DFT results

formula	space group	case	functional	remark	result
am-Ga2O3	-	mean spectrum of 8 random O atoms, defect-free, quenched sample 4, 1 eV broadening, energy scale calibrated to ZnO's measured peak	r2SCAN with a full core hole	not checked against measurements; a learned potential made the glass	O K-edge σ_abs at peak 1 of 2 1.27 Mb; O K-edge XAS intensity at the top of peak 2 of 2 (as a cross section) 0.77 Mb
tetragonal (P42/nmc) Hf0.5Zr0.5O2 with Ce on 6.25% of the cation sites	-	clamped to the polar phase's (111) plane at -1% biaxial strain, in its own lowest orientation, one quasi-random Hf15Zr15Ce2O64 cell	r2SCAN+rVV10	this method missed its lab check	energy above the polar Pca2_1 film 38.4 meV per formula unit
β-Si3N4(0001) with a mixed termination of 6.0 OH nm⁻² and 6.0 NH nm⁻²	-	etch step (*N)2SiF2 + HF(g) → (*N)SiF3 + *NH (HF breaking the Si-N back bond; once the site has reacted with 1 HF; the site also has a dative bond to *NH2), 1.50 nm² cell	r2SCAN+rVV10	the surface is metastable, as it has a lower form	new Si-F bond length in the product 1.70 angstrom; new N-H bond length in the product 1.02 angstrom
(10-14) surface of CoCl2	-	reaction Co* + 2 Cl* + 2 CH3CN(g) → Co vacancy + CoCl2(CH3CN)2(g) at a top Co atom (originally bonded to 5 Cl), 1.49 nm² cell	r2SCAN+rVV10	not checked against measurements	ΔE_rxn per atom removed (overall reaction) 0.88 eV
monoclinic hafnium oxide	P2_1/c	tellurium replacing oxygen, on the O site with 4 Hf neighbours at a mean 2.20 Å, net spin 1 μB at charge +3 and 0 μB at charge +2, in a metastable form at charge +2	r2SCAN + one-dimensional multiphonon theory with HSE06 coupling	it has rearranged away from the named sites; one charge is never the lowest (negative U); from an extrapolated curve; other routes probably dominate; such values missed their lab check badly, and real capture can be far faster	electron capture cross section by direct multiphonon emission at 300 K for the defect in charge state +3 5.5e-20 cm²
clean ruthenium (0001) surface	-	reaction HBpin → B(pin)* + H* (HBpin = pinacolborane), 1.01 nm² cell	r2SCAN+rVV10	not checked against measurements	reaction energy with the products still adsorbed, referenced to the separated reactants -2.15 eV
gaseous MnO2⁺	-	triplet, cation of: manganese dioxide	B2GP-PLYP-D3(BJ)//ωB97X-D3(BJ)	the singlet is spin-contaminated, so the true gap is probably about twice this; a ground state's spin is unsure; spin-contaminated; an electronic state is unsure	electronic energy of the singlet state with respect to the triplet state -2.97 eV
gas-phase dissociative electron attachment e⁻ + Co(CO)2(NO)(CNMe) → Co(CO)2(NO) + CNMe⁻ (as loosely held pieces)	-	CNMe: methyl isocyanide	PBE0-D3(BJ)//ωB97X-D3(BJ)	not checked against measurements	thermodynamic threshold energy at 0 K 1.92 eV
In substituting for Al near the a-Al2O3/a-InGaZnO4 interface	-	5.1 Å into the amorphous Al2O3 from interface 1, at a site bonded to 5 O	TASK	one site in one model; shallow levels aren't counted	Fermi-level-independent charge state in the band gap of amorphous InGaZnO4 0.00 e
non-crystalline In–Ga–Zn oxide with [In]:[Ga]:[Zn] = 1:2:1	-	O atom (neighbours Ga at 1.82 Å (which has 4 O), In at 2.06 Å (4 O), In at 2.24 Å (5 O); 3.21 Å from the defect) at an O vacancy (charge +2; the missing O was bonded to 2 Ga and 1 Zn; nearest metals Zn at 2.1 Å, Ga at 2.7 Å, Ga at 2.9 Å, Ga at 3.3 Å and Ga at 3.3 Å), 1 eV broadening, energy scale calibrated to ZnO's measured peak	r2SCAN with a full core hole	not checked against measurements; a learned potential made the glass; includes a lasting rearrangement of the glass	O K-edge σ_abs at peak 1 of 4 0.79 Mb; O K-edge XAS intensity at the top of peak 2 of 4 (as a cross section) 0.80 Mb; absolute height of the 3rd of 4 oxygen K-edge absorption peaks 0.95 Mb; O K-edge XAS peak cross-section (peak 4 of 4) 0.37 Mb
Al(CH3)2(a) → Al(CH3)(a) + CH3(a), Al3Sc(111), Al/Sc termination	-	-	harmonic transition-state theory on r2SCAN+rVV10//rev-vdW-DF2	the same calculation in rev-vdW-DF2 missed its lab check on barriers	log10 of the rate constant of the forward reaction in s⁻¹ at 200 °C 4.1; log10 of the rate constant of the forward reaction in s⁻¹ at 300 °C 5.6; log10 of the rate constant of the forward reaction in s⁻¹ at 400 °C 6.6; 300 °C reverse rate constant per site at unit coverages, log10(k/s⁻¹) 5.3
MoO2 on the (110) surface of molybdenum precovered with 10.7 oxygen atoms per nm²	-	1.12 nm² cell	optB88-vdW//rev-vdW-DF2	the same calculation in rev-vdW-DF2 missed its lab check on clean surfaces; the layer rearranges into a higher form than its reference, and a lower one may exist; the layer has a lower arrangement that the search missed	adsorption energy (negative values indicate binding) -4.10 eV